crystal  system  theory  calculated E_g^dir [eV]
CdHgS2  thin film exposing the (100) face, approximately 10 Å thick, {110} in cubic notation  DFT (PBEsol)  0.928